Calculated properties

crystal	space group	system	theory	remark	surface energy [J/m2]
NbZr₂CN₂(112̄0) surface	P3̄m1	thickness t = 9.6 Å	optB88-vdW	doubtful: it includes the strain energy of another functional's geometry	2.86